Computed values

When Br4 Cl2 Cs2 Te1 [I4/mmm] is calculated with DFT-r2SCAN, the lowest zone-center optical phonon frequency (negative if imaginary) is 25.53 cm^-1.